Computed values

Compound	Space group	System	Theory	Remark	Result
Y5AgGa2	I4/mcm	-	r²SCAN	-	total magnetic moment per atom 0.00 μB/atom
C18H12F4	P-1	-	r²SCAN+rVV10 shifted to the HSE06 gap	-	refractive index at 589 nm 2.74
K₆Co₃Cl₁₄	#1	-	r²SCAN+U+rVV10	-	Bader volume averaged over K sites 20.7 Å^3; Bader volume averaged over Co sites 11.1 Å^3; Bader volume averaged over Cl sites 33.0 Å^3
vertical BiClTe/GeBi₂Te₄ heterostructure of monolayers	-	-	r²SCAN+rVV10	-	interface dipole Δ -0.009 eV
SrNi2Ir	R3m	-	r²SCAN	-	visible light transmittance of a 10 nm film 28 %
bertrandite Be₄Si₂O₇(OH)₂	-	-	r²SCAN	signs depend on the cell's orientation	d33 coefficient for second-harmonic generation -0.16 pm/V
RbTi₂Br₉	#13	H at an interstitial site (Hᵢ)	DD-RSH-CAM	-	(+/0) thermodynamic transition level above the valence band edge 1.84 eV; (0/-) thermodynamic transition level below the conduction band edge 1.56 eV
Fd-3m C(100) on P63/mmc Sc2O2S(0001)	-	-	r²SCAN+rVV10	-	interface dipole Δ 2.30 eV
Ag₃GeF₇	#8	-	r²SCAN	-	one-dimensional rms displacement of Ag atoms at 0 K 0.053 Å; one-dimensional rms displacement of Ge atoms at 0 K 0.042 Å; one-dimensional rms displacement of F atoms at 0 K 0.074 Å
RbAuPSe2S	C2/m	-	r²SCAN+rVV10	-	EFG V_zz (Au) -48.1 ×10²¹ V/m²; electric field gradient asymmetry η at the gold nucleus 0.05
MnCo₂Ru	#123	-	r²SCAN with spin–orbit coupling	-	orbital moment μ_L of Mn for spins parallel to the c axis 0.023 μ_B; orbital moment μ_L of Ru for spins parallel to the c axis 0.067 μ_B; μ_orb of Mn (spins ∥ a) 0.016 μ_B; μ_orb of Ru (spins ∥ a) 0.060 μ_B
Ba₃ZnRuIrO₉	#164	-	r²SCAN	-	computed band gap in the presence of spin-orbit coupling 0.07 eV